compound & symmetry & functional & remark & result \\
\hline
Pd$_3$B (10$\bar{1}$) surface & C2/m & DFT (r2SCAN) & - & surface energy σ 1.43 J/m² \\
ZrTaN & P4/nmm & DFT (r2SCAN) & - & unscreened plasma frequency ω$_p$ from the r²SCAN functional 5.27 eV; line resistivity at 8 nm linewidth and 300 K (square cross-section, r2SCAN) 31.3 micro-ohm cm; r2SCAN electron-phonon resistivity at 77 K in the Ziman approximation 2.37 micro-ohm cm; τ$_{Drude}$ (300 K, r2SCAN) 8.6 fs; r2SCAN phonon-limited TCR at 300 K 0.409 % per K; r2SCAN electrical resistivity anisotropy ratio (max/min) 1.51 \\
Zr2TiC3 & P-3m1 & DFT (r2SCAN) & - & r2SCAN resistivity of a square wire of width 8 nm at 300 K, including any spin-orbit correction 49.7 micro-ohm cm; Drude relaxation time at 300 K (r2SCAN, with any spin-orbit correction) 23.6 fs; r2SCAN Ziman electron-phonon resistivity at 77 K, SOC-corrected where applicable 0.87 micro-ohm cm; plasma frequency (r2SCAN, with any SOC correction) 3.45 eV; relative increase in electron-phonon resistivity with temperature at 300 K in r²SCAN (spin-orbit correction included, if any) 0.508 % per K; resistivity anisotropy ρ$_{max}$/ρ$_{min}$ (r2SCAN, with any spin-orbit correction) 1.11 \\
MgAl2SiN4 & I-42m & the Bethe-Salpeter equation for an X-ray absorption spectrum (on r2SCAN's bands) & - & BSE absorption cross-section at the first N K-edge peak 2.66 Mb \\
BaMo$_2$O$_3$(PO$_4$)(P$_2$O$_7$) & Cc & r2SCAN+U & the magnetic order is undecided & magnetization M 0.05 μB/atom \\
Cr$_3$Mn$_8$Si$_8$ & Pnma & DFT (r2SCAN) & - & magnetization M 0.00 μB/atom \\
BaY2CoO5 & Pnma & r2SCAN+U & - & magnetization M 0.00 μB/atom \\
Na$_2$N$_2$F & R$\bar{3}$m & DFT (r2SCAN) & - & heat of formation -1.26 eV atom⁻¹ \\